Simulation summary

compound; symmetry; system; method; remark; result; experimental value
39R-CSi; -; -; DFT (PBE); -; calculated band gap 1.9 eV; CSi (4H, P63mc): band gap 3.2 eV (300 K)
ordered Ga0.5In0.5N; P3m1; -; GLLB-SC; -; me* 0.08 m_0; -
O2Sn; P4_2/mnm; at the lattice parameters of PbO2; DFT (PBE); without LO-TO splitting; highest optical phonon frequency at Γ 536 cm-1; unstrained O2Sn (rutile, P42/mnm): highest zone-centre phonon 776 cm⁻¹ (single crystal, B2g, Raman)
FeMnP2Te6; -; 2D sheet; HSE06 hybrid DFT; -; maximum atom-resolved spin moment 4.348 μ_B; -